Calculated properties

At the r²SCAN level, AgCd2ScTe4 in R3m shows a D_calc of 5.72 g/cc, an energy above the lowest-energy combination of other phases of 48 meV atom⁻¹ and a cohesive energy of the solid of 2.97 eV/atom.

When CaSiO2(OH)2 (suolunite, Fdd2) is measured, the density is 2.683 g/cm³. According to r2SCAN+rVV10, CaSiO2(OH)2 in Fdd2 has a D_calc of 2.90 g/cc and a cohesive energy of the solid of 5.36 eV/atom.